| Compound | System | Method | Remark | Result |
|---|---|---|---|---|
| ligand-exchange equilibrium [Cu(H2O)6]²⁺ + C2H3N ⇌ [Cu(C2H3N)(H2O)4]²⁺ + 2 H2O in water | ligand, in any protonation state: acetonitrile | r2SCAN-D4/SMD//B3LYP-D4 with 12 explicit outer waters | the same calculation in ωB97M-V/SMD missed its lab check; the method's mean absolute error on like measurements is 1.9 log units | log10 of the stability constant at 25 °C 3.0 |
| aqueous-phase complex formation step [CrCl2(H2O)4]⁺ + Cl⁻ ⇄ [CrCl3(H2O)3] + H2O | - | r2SCAN-D4/SMD//B3LYP-D4 with 12 explicit outer waters | the same calculation in ωB97M-V/SMD missed its lab check; the method's mean absolute error on like measurements is 1.9 log units | log10 of the stability constant at 25 °C -3.3 |
| complex formation in water (H3SiO4⁻ + [Sc(H2O)7]³⁺ ⇌ [Sc(H3SiO4)(H2O)5]²⁺ + 2 H2O) | ligand, in any protonation state: silicate | r2SCAN-D4/SMD//B3LYP-D4 with no outer waters | the same calculation in ωB97M-V/SMD missed its lab check; the method's mean absolute error on like measurements is 8.8 log units | log10 of the stability constant at 25 °C 20.1 |
| displacement of one H2O from [Cu(H2O)6]²⁺(aq) by H3SiO4⁻(aq) to form [Cu(H3SiO4)(H2O)5]⁺(aq) | ligand, in any protonation state: silicate | LC-ωPBE-D3(BJ)/SMD//B3LYP-D4 with no outer waters | the same calculation in ωB97M-V/SMD missed its lab check; the method's mean absolute error on like measurements is 8.8 log units | log10 of the stability constant at 25 °C 12.8 |
| ligand exchange in water (C2H7NO + [Ru(H2O)6]³⁺ ⇌ [Ru(C2H7NO)(H2O)4]³⁺ + 2 H2O) | ligand, in any protonation state: ethanolamine | ωB97M-V/SMD//B3LYP-D4 with 12 explicit outer waters | this method missed its lab check; the method's mean absolute error on like measurements is 1.8 log units | log10 of the stability constant at 25 °C 12.0; standard reaction Gibbs energy at 25 °C -68.6 kJ mol⁻¹ |
| reaction [MoCl(H2O)5]²⁺(aq) + Cl⁻(aq) ⇌ [MoCl2(H2O)4]⁺(aq) + H2O | - | ωB97M-V/SMD//B3LYP-D4 with 12 explicit outer waters | this method missed its lab check; the method's mean absolute error on like measurements is 1.8 log units | log10 of the stability constant at 25 °C 0.4; standard reaction Gibbs energy at 25 °C -2.0 kJ mol⁻¹ |
| reaction [Fe(NH2OH)2(H2O)4]³⁺ + NH2OH ⇌ [Fe(NH2OH)3(H2O)3]³⁺ + H2O in aqueous solution | ligand, in any protonation state: hydroxylamine | r2SCAN-D4/SMD//B3LYP-D4 with 12 explicit outer waters | the same calculation in ωB97M-V/SMD missed its lab check; the method's mean absolute error on like measurements is 1.9 log units | log10 of the stability constant at 25 °C 5.4 |
| substitution of CH4N2O for H2O in aqueous [Ni(H2O)6]²⁺ to form [Ni(CH4N2O)(H2O)5]²⁺ | ligand, in any protonation state: urea | r2SCAN-D4/SMD//B3LYP-D4 with no outer waters | the same calculation in ωB97M-V/SMD missed its lab check; the method's mean absolute error on like measurements is 8.8 log units | log10 of the stability constant at 25 °C 1.5 |
| displacement of 4 H2O from [Pb(H2O)6]²⁺(aq) by C4H4O6²⁻(aq) to form [Pb(C4H4O6)(H2O)2](aq) | ligand, in any protonation state: L-tartrate | PBE0-D3(BJ)/SMD//B3LYP-D4 with 12 explicit outer waters | the same calculation in ωB97M-V/SMD missed its lab check; the method's mean absolute error on like measurements is 2.2 log units | log10 of the stability constant at 25 °C 6.5 |
| formation of [Cu(NH3)2(H2O)4]²⁺ from [Cu(NH3)(H2O)4]²⁺ and NH3 in water | - | r2SCAN-D4/SMD//B3LYP-D4 with 12 explicit outer waters | the same calculation in ωB97M-V/SMD missed its lab check; the method's mean absolute error on like measurements is 1.9 log units | log10 of the stability constant at 25 °C 4.9 |
| displacement of one H2O from [Al(C2H3O2)(H2O)5]²⁺(aq) by C2H3O2⁻(aq) to form [Al(C2H3O2)2(H2O)4]⁺(aq) | ligand, in any protonation state: acetate | DLPNO-CCSD(T)/CBS//B3LYP-D4 plus ωB97M-V/SMD solvation with no outer waters | the same calculation in ωB97M-V/SMD missed its lab check; the method's mean absolute error on like measurements is 9.5 log units | log10 of the stability constant at 25 °C 11.0 |
| reaction [Zn(H2O)6]²⁺(aq) + F⁻(aq) ⇌ [ZnF(H2O)5]⁺(aq) + H2O | - | LC-ωPBE-D3(BJ)/SMD//B3LYP-D4 with no outer waters | the same calculation in ωB97M-V/SMD missed its lab check; the method's mean absolute error on like measurements is 8.8 log units | log10 of the stability constant at 25 °C 12.4 |
| the aqueous equilibrium [Cd(H2O)7]²⁺ + C2H3N3 ⇌ [Cd(C2H3N3)(H2O)5]²⁺ + 2 H2O | ligand, in any protonation state: 1,2,4-triazole | PBE0-D3(BJ)/SMD//B3LYP-D4 with 12 explicit outer waters | the same calculation in ωB97M-V/SMD missed its lab check; the method's mean absolute error on like measurements is 2.2 log units | log10 of the stability constant at 25 °C 5.1 |
| the aqueous equilibrium [Co(H2O)6]²⁺ + C4H4NO2⁻ ⇌ [Co(C4H4NO2)(H2O)5]⁺ + H2O | ligand, in any protonation state: succinimidate | r2SCAN-D4/SMD//B3LYP-D4 with 12 explicit outer waters | the same calculation in ωB97M-V/SMD missed its lab check; the method's mean absolute error on like measurements is 1.9 log units; a structure keeps a stray imaginary mode | log10 of the stability constant at 25 °C 8.7 |
| formation of [Cu(CH2N5)2]⁻ from [Cu(CH2N5)(H2O)] and CH2N5⁻ in aqueous solution with release of H2O | ligand, in any protonation state: 5-aminotetrazolate | ωB97M-V/SMD//B3LYP-D4 with no outer waters | this method missed its lab check; the method's mean absolute error on like measurements is 8.1 log units | log10 of the stability constant at 25 °C 7.6; standard reaction Gibbs energy at 25 °C -43.4 kJ mol⁻¹ |
| the aqueous equilibrium [SbCl4(H2O)]⁻ + Cl⁻ ⇌ [SbCl5]²⁻ + H2O | - | ωB97M-V/SMD//B3LYP-D4 with 12 explicit outer waters plus a DLPNO-CCSD(T) correction found without them | the same calculation in ωB97M-V/SMD missed its lab check; the method's mean absolute error on like measurements is 2.3 log units | log10 of the stability constant at 25 °C -1.7 |
| formation of [Pb(NH3)3(H2O)2]²⁺ from [Pb(NH3)2(H2O)2]²⁺ and NH3 in water | - | PBE0-D3(BJ)/SMD//B3LYP-D4 with no outer waters | the same calculation in ωB97M-V/SMD missed its lab check; the method's mean absolute error on like measurements is 8.8 log units | log10 of the stability constant at 25 °C 2.3 |
| reaction [VO(H2O)5]²⁺(aq) + Cl⁻(aq) ⇌ [VOCl(H2O)4]⁺(aq) + H2O | - | PBE0-D3(BJ)/SMD//B3LYP-D4 with 12 explicit outer waters | the same calculation in ωB97M-V/SMD missed its lab check; the method's mean absolute error on like measurements is 2.2 log units; a structure keeps a stray imaginary mode | log10 of the stability constant at 25 °C -0.3 |
| displacement of 2 H2O from aqueous [In(H2O)6]³⁺ by one C3H2O4²⁻ ion to form [In(C3H2O4)(H2O)4]⁺ | ligand, in any protonation state: malonate | ωB97M-V/SMD//B3LYP-D4 with no outer waters | this method missed its lab check; the method's mean absolute error on like measurements is 8.1 log units | log10 of the stability constant at 25 °C 20.6; standard reaction Gibbs energy at 25 °C -117.6 kJ mol⁻¹ |
| reaction [Hg(H2O)6]²⁺ + C3H3N2⁻ ⇌ [Hg(C3H4N2)(OH)(H2O)]⁺ + 4 H2O in aqueous solution | ligand, in any protonation state: pyrazole | LC-ωPBE-D3(BJ)/SMD//B3LYP-D4 with no outer waters | the same calculation in ωB97M-V/SMD missed its lab check; the method's mean absolute error on like measurements is 8.8 log units | log10 of the stability constant at 25 °C 33.0 |
| binding of Cl⁻ to [MoCl5(H2O)] in water to give [MoCl6]⁻ and H2O | - | LC-ωPBE-D3(BJ)/SMD//B3LYP-D4 with no outer waters | the same calculation in ωB97M-V/SMD missed its lab check; the method's mean absolute error on like measurements is 8.8 log units | log10 of the stability constant at 25 °C 10.8 |
| the aqueous equilibrium [Pb(H2O)6]²⁺ + SO4²⁻ ⇌ [Pb(SO4)(H2O)3] + 3 H2O | ligand, in any protonation state: sulfate | DLPNO-CCSD(T)/CBS//B3LYP-D4 plus ωB97M-V/SMD solvation with no outer waters | the same calculation in ωB97M-V/SMD missed its lab check; the method's mean absolute error on like measurements is 9.5 log units | log10 of the stability constant at 25 °C 13.0 |
| aqueous-phase complex formation equilibrium [Ga(H2O)6]³⁺ + HS⁻ ⇄ [Ga(HS)(H2O)5]²⁺ + H2O | ligand, in any protonation state: sulfide | ωB97M-V/SMD//B3LYP-D4 with no outer waters | this method missed its lab check; the method's mean absolute error on like measurements is 8.1 log units | log10 of the stability constant at 25 °C 17.8; standard reaction Gibbs energy at 25 °C -101.5 kJ mol⁻¹ |
| the aqueous equilibrium [La(H2O)9]³⁺ + C6H4O2²⁻ ⇌ [La(C6H4O2)(H2O)7]⁺ + 2 H2O | ligand, in any protonation state: catecholate | LC-ωPBE-D3(BJ)/SMD//B3LYP-D4 with no outer waters | the same calculation in ωB97M-V/SMD missed its lab check; the method's mean absolute error on like measurements is 8.8 log units | log10 of the stability constant at 25 °C 20.5 |